Calculated properties

PBEsol gives W on the Nb site in Ti2NbN3 (space group I4/mmm) (substituted fraction x = 1/5) an average DOS within approximately ±0.4 eV of the Fermi level of 0.430 states/eV per atom.